First-principles data

Compound; Case; Theory; Remark; ¹¹⁵In NQCC (C_Q) [MHz]; EFG asymmetry parameter η
amorphous InGaZnO4 of low density (5.24 g/cm³); "In atom (bonded to 6 O; 3.83 Å from the defect) at interstitial H (charge +1; as a hydroxyl; nearest metals Ga at 2.5 Å, Ga at 2.6 Å, Zn at 2.6 Å, In at 2.7 Å and Ga at 2.9 Å)"; r2SCAN meta-GGA; "such values missed their lab check, which had only other elements; a learned potential made the glass"; 246; 0.38